Q: What does r2SCAN+rVV10 give for ferroelectric orthorhombic (Pca2_1) ZrO2 with 1.56% uncompensated oxygen vacancies (per O site) (stress-free, Zr32O63 cell, lowest unconstrained path found for polarization reversal in 32 formula units) (remark: not checked against measurements; a path that begins at a vacancy wasn't tried)?
A: The energy barrier for polarization reversal is 40.7 meV per formula unit.

Q: What does r2SCAN meta-GGA give for the O-site N dopant in amorphous InGaZnO (In/Ga/Zn = 5/1/6) (remark: a learned potential made the glass; not checked against measurements, and a related check on crystals missed; a single hole may be bound too weakly)?
A: The standard deviation among sites of the thermodynamic charge transition level (+1/0) is 0.43 eV, the standard deviation among sites of the thermodynamic charge transition level (0/-1) is 0.31 eV, the standard deviation of ε(+1/0) − E_VBM across sites is 0.43 eV and the standard deviation of ε(0/-1) − E_VBM across sites is 0.32 eV.

Task: estimate the harmonic transition-state theory on r2SCAN+rVV10//rev-vdW-DF2 result for splitting of chemisorbed SiCl3CH3 into adsorbed SiCl2CH3 and a chlorine adatom on Si-terminated NbSi2(10-12) (remark: the same calculation in rev-vdW-DF2 missed its lab check on barriers).
Answer: log10 of the forward rate constant in s⁻¹ at 200 °C 5.6, log10 of the forward rate constant in s⁻¹ at 300 °C 6.7, log10 of the forward rate constant in s⁻¹ at 400 °C 7.5, base-10 logarithm of the per-site reverse rate constant in s⁻¹ at 300 °C and unit coverages -1.5 and log₁₀ of the surface reaction probability per collision from the gas phase at 300 °C -5.9

Task: estimate the DFT (PBEsol) result for a 6-atom Co cluster on single-layer hexagonal BN (lowest form found, unreacted with the surface) (remark: the same calculation in r2SCAN+rVV10 missed its lab check).
Answer: Eb/n relative to isolated adatoms (positive = attractive) 2.56 eV, ΔE for detaching one adatom to infinite separation on the surface 3.92 eV, E/atom above the bulk metal 2.37 eV, Eb = (E_slab + n E_atom − E_cluster/slab)/n 3.45 eV, fragmentation energy into adsorbed clusters of 4 and 2 atoms 4.39 eV and fragmentation energy into adsorbed clusters of 3 and 3 atoms 5.54 eV

Q: What does B2GP-PLYP-D3(BJ)//ωB97X-D3(BJ) give for the gas-phase dissociative electron attachment e⁻ + SnH2(OMe)2 → SnH2(OMe) + OCH3⁻ (remark: not checked against measurements)?
A: The 0 K thermochemical threshold energy is 1.87 eV.

Q: What does HSE06 + transition-state theory with r2SCAN prefactors give for H interstitial in 2:1:2 (In:Ga:Zn) amorphous In-Ga-Zn oxide (161-atom sample no. 1) (remark: a learned potential made the glass; the activation energy is too high, to judge by measurements)?
A: The log10(D [cm²/s]) (q = +1, T = 100 °C) is -16.1, the log10(D [cm²/s]) (q = +1, T = 200 °C) is -12.9, the log10(D [cm²/s]) (q = +1, T = 300 °C) is -10.8 and the log10(D [cm²/s]) (q = +1, T = 400 °C) is -9.3.

Q: What does r2SCAN+rVV10 on rescaled PBEsol geometries give for the (221) surface plane of scandium trialuminide (L12 structure, unreconstructed, vicinal to (111), second lowest-energy edge termination in PBEsol at midway chemical potentials, whose least coordinated atom is Al with 7 neighbours, with 0.33 fewer Sc atoms per period than the crystal and its terraces would have) (remark: not checked against measurements)?
A: The work function Φ is 4.22 eV.

Task: estimate the rev-vdW-DF2 result for atomic Zn adsorbed on Ir(111).
Answer: adsorption zero-point energy difference, adsorbed minus free state 0.02 eV, q_ads (Bader) 0.41 e, work function change upon adsorption at one adsorbate per 1.03 nm² -0.56 eV and highest unscaled harmonic adsorbate frequency ω_max 182 cm⁻¹

Q: What does r2SCAN-D4/SMD//B3LYP-D4 give for the aqueous cleavage of the Si-O bond of Si(OSi(OH)3)2F-OSi(OH)3 (a cluster model of SiO2) by OH⁻ (3 further explicit waters, etchant at 1 mol/L, associative path) (remark: this method missed its lab check; the change with temperature is unreliable)?
A: The log10 k (Eyring, per bond, k in s⁻¹, 80 °C, 1 M etchant) is 4.1.

Task: estimate the r2SCAN+rVV10 result for the reaction Si-O + HF → Si-F + H-O of one molecule with one Si-O bond in organosilicate glass (SiCOH) with CH3/Si = 2/3 (Si27C18O45H54 model) (at one 1.64 Å bond picked for a low product, with the attacked Si bonded to 3 O and 1 C, and the leaving O to 2 Si at an angle of 134° to the bond) (remark: this method missed its lab check on reaction energies; the glass is a bond-switching model).
Answer: reaction Gibbs energy at 25 °C and 1 bar partial pressure of each gas -0.31 eV, reaction Gibbs energy at 400 °C and 1 bar partial pressure of each gas 0.23 eV and reaction Gibbs energy at 900 °C and 1 bar partial pressure of each gas 0.93 eV

Task: estimate the r2SCAN ΔSCF result for a Zn atom (neighbours O at 1.93, 1.99 and 2.09 Å; H at 1.72 Å; nearest metal Zn at 2.71 Å; 1.72 Å from the defect) at interstitial H (charge -1; as H on metal; nearest metals Zn at 1.7 Å, Zn at 1.8 Å, Zn at 1.9 Å, Ga at 3.1 Å and Ga at 3.5 Å) in amorphous Ga-Zn-O with Ga:Zn = 2:1 (remark: not checked against measurements; a learned potential made the glass; usually not the lowest form at this charge; includes a lasting rearrangement of the glass; without the cell's charged background, about 0.2 eV higher per unit of positive charge).
Answer: Zn 2p core-level binding energy shift relative to the Zn average in the defect-free film 0.07 eV

Q: What does HSE06 hybrid DFT give for Ge on La's site in cubic La2O3 (Ia-3) (on the 8a site with 6 O neighbours at a mean 2.45 Å, with the pure elements as reservoirs) (remark: a hybrid suits this metal reservoir poorly; not checked against measurements)?
A: The defect formation energy at mid-gap is 5.86 eV, the most stable charge state with the Fermi level at midgap is 1 e, the ΔEf(q = +1) with the Fermi energy at the VBM is 3.39 eV and the ΔEf(q = -1) with the Fermi energy at the VBM is 9.50 eV.

Task: estimate the r2SCAN-D4/SMD//B3LYP-D4 result for the reaction of H3O⁺(aq) with the SiO2 model cluster Si(OH)3-OSi(OH)3 that hydrolyzes the Si–O bond (no further explicit waters, etchant at 1 mol/L, associative path) (remark: this method missed its lab check; the change with temperature is unreliable; with so few waters the separated reactants lie too high, so the etchant seems too reactive).
Answer: log10 k (Eyring, per bond, k in s⁻¹, 80 °C, 1 M etchant) -1.2 and log10 k (Eyring, per bond, k in s⁻¹, 160 °C, 1 M etchant) 1.6

Task: estimate the HSE06 on r2SCAN geometries result for an In atom (neighbours O at 2.08, 2.09, 2.17, 2.23 and 2.28 Å; nearest metal Zn at 3.08 Å; 2.8 Å from the defect) at interstitial H (charge 0; as H on metal; nearest metals Zn at 1.7 Å, Zn at 1.8 Å, In at 2.8 Å, Zn at 2.9 Å and Zn at 3.3 Å) in amorphous In-Zn-O with In:Zn = 1:2 (remark: a learned potential made the glass; the structure isn't a minimum in HSE06; this form is never the stable one in HSE06).
Answer: s-like net spin within the atom's PAW radius -0.002 electrons, α minus β p-electron population in the atom's PAW sphere -0.002 electrons and d-orbital spin population in the atom's PAW sphere -0.001 electrons

Task: estimate the r2SCAN+rVV10 result for pseudomorphic Rh on V(110) (remark: this method missed its lab check on wetting; the program warned about an electronic state; the slab's magnetism may be an artefact).
Answer: energy cost per film atom of growing monolayer 1 from strain-free bulk metal (negative when wetting is favoured) -0.78 eV, energy per unit area to cover the bare substrate with one monolayer taken from the bulk metal -1.99 J m-2 and Eb(1 ML) = (E_slab + N E_atom − EML/slab)/N 6.56 eV

Task: estimate the HSE06 ΔSCF on r2SCAN+rVV10 geometries result for a Ta atom (in Cl3HOTa; bonded to O and 3 Cl, and to 2 O of the surface) of the adsorbed product of the step O-TaCl4* + H2O → O-TaCl3(OH)* + HCl (earlier: TaCl5 binds at O-H and loses Cl as HCl) on amorphous InGaZnO4 with 6.9 OH groups/nm² (coverage 0.86 per nm²) (remark: its lab check passed, but had no case like this; one small patch, and a learned potential made the glass; the surface is metastable, as it has a lower form; its calibration, in a metal, may not carry over; the product may have lower forms; less sure, as electrons probably drifted into a level that the hole pulls down; less sure for a transition metal in a compound).
Answer: Ta 4f7/2 core-level binding energy (CLBE, from the surface's pre-adsorption vacuum level, aligned to one measured peak) 31.88 eV

Q: What does r2SCAN+rVV10 give for the reaction AcOH → OAc* + H* (by O-H scission; AcOH = acetic acid) on amorphous MoO3 with 4.1 OH per nm² (a model of molybdenum's native oxide) (1.46 nm² cell) (remark: one patch of a glass that a learned potential made)?
A: The H–O separation at the saddle point for the bond that forms is 1.28 angstrom, the O–Mo separation at the saddle point for the bond that forms is 2.06 angstrom, the dTS(O–H) of the bond cleaved in the reaction is 1.12 angstrom and the lower bound on the imaginary frequency of the transition state is 142 cm⁻¹.

Q: What does HSE06 hybrid DFT give for the point defect N(O) in C-type yttrium oxide (charge +2, spin 1/2, about C1 symmetry, nucleus: Y with 6 O at 2.16 to 2.56 Å, 3.43 Å from the atom with the most spin, mean of 2 alike)?
A: The spin density integrated over the atom's Voronoi cell is 0.004 electrons, the spin-up minus spin-down s occupation in the atom's PAW sphere is 0.001 electrons, the net p-electron spin within the atom's projector augmented-wave sphere is 0.004 electrons and the d-orbital spin population in the atom's PAW sphere is 0.002 electrons.

Task: estimate the HSE06 hybrid DFT result for (Zn, Si)-codoped w-AlN with Zn on 16.7% and Si on 16.7% of cation sites (stress-free, one quasi-random Al32Zn8Si8N48 cell) (remark: this method missed its lab check).
Answer: calculated energy band gap (counting any defect levels) 3.97 eV

Task: estimate the r2SCAN+rVV10 result for one CH4 molecule in a-Si4O5N2 (at one cell's bottleneck, in a ring of 9 Si, 2 N and 7 O atoms, centred 1.94 Å from the nearest atom of the undisturbed glass, closest contact H to N 2.05 Å) (remark: not checked against measurements; a learned potential made the glass).
Answer: ETS − E_gas for permeation (TS: highest point of the easiest path through the glass, gas: free-gas reference state) 2.86 eV, migration energy Em (deepest site to the peak of the lowest-barrier path across the glass) 2.77 eV and zero-point vibrational energy correction to the permeation barrier height 0.19 eV

Q: What does harmonic transition-state theory on rev-vdW-DF2 give for dissociation of adsorbed cyclo[C(CH2CH3)(SiCl)CHCHCHCH] into cyclo[C(CH2CH3)(Si)CHCHCHCH]* and Cl* on Ni/Si-terminated NiSi(111) (remark: this method missed its lab check on barriers; the surface itself rearranges; the barrier may be too low, as DFT didn't follow the whole path)?
A: The log10 of the forward rate constant in s⁻¹ at 200 °C is 6.5, the log10 of the forward rate constant in s⁻¹ at 300 °C is 7.6, the log10 of the forward rate constant in s⁻¹ at 400 °C is 8.3 and the base-10 logarithm of the per-site reverse rate constant in s⁻¹ at 300 °C and unit coverages is 3.2.

Q: What does DFT-LDA give for rutile-structured TiO2 ((100) film at +3% biaxial strain, space group Pnn2, the ideal rutile cell's axes) (remark: not checked against measurements; the cell is polar, so this may be a frozen ferroelectric's response; undoped rutile TiO2 comes out much too soft)?
A: The ionic dipole moment per unit volume from formal charges is 22.1 μC/cm².

Task: estimate the harmonic transition-state theory on optB88-vdW//rev-vdW-DF2 result for the surface step TaBr5* + AlI3* → AlBrI3* + TaBr4* on the aluminum-terminated (110) face of Al3Ta (remark: the same calculation in rev-vdW-DF2 missed its lab check on barriers; a bond is so stretched that an adsorbate may be little more than its pieces; further bonds break past the saddle).
Answer: base-10 logarithm of the per-site reverse rate constant in s⁻¹ at 300 °C and unit coverages 1.5

Task: estimate the rev-vdW-DF2 result for Si-terminated IrSi(011) bearing a CO adlayer (axes b < a < c) (1.57 nm² cell) (remark: lies above a mixture of thinner and denser layers in rev-vdW-DF2).
Answer: work function of the adsorbate-covered surface at 6.4 per nm² 5.33 eV, q_Bader per adsorbate (average, 6.4 nm⁻²) -0.22 e, work function of the adsorbate-covered surface at 7.6 per nm² 5.26 eV and q_Bader per adsorbate (average, 7.6 nm⁻²) -0.26 e